ZrWC in P3m1, substitutional Mn impurity at the Zr site, 1 in 9 by PET-OMat-S (machine-learned potential) => substitution energy E_sub 1.57 eV
TiMoSi4 in F222, W substituting for Mo, 1 in 6 by LDA (remark: doubtful: it includes the strain energy of another functional's geometry) => substitution energy E_sub 0.45 eV
Au₂ZnSnTe₄ in I4̄2m, substitutional Al impurity at the Sn site, 1 in 4 by PET-MAD-S 1.6 (machine-learned potential) => substitution energy E_sub -0.94 eV
Sc₂Nb₂BC in Cm, substitutional S impurity at the C site (next to 4 Nb and 2 Sc), 1 in 4 by PBEsol (remark: doubtful: it includes the strain energy of another functional's geometry) => substitution energy E_sub -1.68 eV
SiGe in R3m, substitutional Ga impurity at the Si site (next to 1 Ge and 3 Si), under +0.5% of biaxial strain in the (0001) plane ({111} on the underlying cubic axes), 1 in 16 by PBEsol (remark: doubtful) => substitution energy E_sub 0.26 eV
HfTiSi2 in Pmc21, V substituting for Ti, 1 in 8 by PBE => substitution energy E_sub 1.01 eV
CoNi₂Si₆ in Immm, substitutional Cu impurity at the Si site (next to 2 Co and 2 Ni), 1 in 24 by PBEsol => substitution energy E_sub 0.82 eV
PdZnAl4 in I422, Cd substituting for Zn, 1 in 4 by PBE => substitution energy E_sub 0.96 eV
manganite (HMnO₂), substitutional N impurity at the O site (3-fold site), 1 in 16 by r²SCAN+rVV10 (remark: doubtful: it includes the strain energy of another functional's geometry) => substitution energy E_sub 3.17 eV
cuprite Cu₂O, substitutional F impurity at the O site, 1 in 8 by PBE+D3(BJ) => substitution energy E_sub 1.22 eV
CrFeAl₂ in P4/mmm, substitutional Mo impurity at the Cr site, 1 in 8 by SevenNet-0 (machine-learned potential) => substitution energy E_sub -0.23 eV
rock salt TiN in Fm3̄m, substitutional B impurity at the N site, 1 in 16 by PET-OMat-S (machine-learned potential) => substitution energy E_sub 2.57 eV
In₃AlP₄ in P4̄2m, substitutional Zn impurity at the Al site, under -2.4% of biaxial strain in the (001) plane, 1 in 4 by MACE-MPA-0 (machine-learned potential) => substitution energy E_sub 0.73 eV
IrO₂ in P4₂/mnm, substitutional Al impurity at the Ir site, 1 in 8 by LDA (remark: doubtful: it includes the strain energy of another functional's geometry) => substitution energy E_sub -5.56 eV
Ge3SiO8 in C2, In substituting for Ge (site 2 of 2), 1 in 6 by PBEsol => substitution energy E_sub 3.51 eV
MnP-type PtSi, substitutional Ir impurity at the Pt site, 1 in 16 by r2SCAN (remark: doubtful: it includes the strain energy of another functional's geometry) => substitution energy E_sub -0.44 eV
BaMgMnO₃ in C2, substitutional Ga impurity at the Mg site, 1 in 6 by r2SCAN (remark: doubtful: it includes the strain energy of another functional's geometry) => substitution energy E_sub 3.86 eV
SnPtSe4 in P-3m1, Sb substituting for Sn, 1 in 4 by r2SCAN (remark: doubtful: it includes the strain energy of another functional's geometry) => substitution energy E_sub 0.86 eV
altaite (PbTe), substitutional Bi impurity at the Pb site, 1 in 16 by SevenNet-l3i5 (machine-learned potential) => substitution energy E_sub 0.49 eV
Li₂MgSi in P4̄3m, substitutional Pt impurity at the Li site (site 1 of 3), 1 in 16 by WC (remark: doubtful: it includes the strain energy of another functional's geometry) => substitution energy E_sub -0.92 eV
CuAlGe₂P₄ in I4̄, substitutional Zn impurity at the Al site, 1 in 4 by PET-MAD-S 1.6 (machine-learned potential) => substitution energy E_sub 0.65 eV
C15 CaPt₂ in Fd3̄m, substitutional Sc impurity at the Ca site, 1 in 8 by PET-MAD-S 1.6 (machine-learned potential) => substitution energy E_sub 0.03 eV
β-Zr₂N₂S, substitutional Cl impurity at the S site, 1 in 6 by PBEsol => substitution energy E_sub 0.39 eV
Ga2Al3As4Sb in R3m, Si substituting for Al (site 1 of 3), 1 in 12 by PBE+D3(BJ) (remark: doubtful: it includes the strain energy of another functional's geometry) => substitution energy E_sub 1.67 eV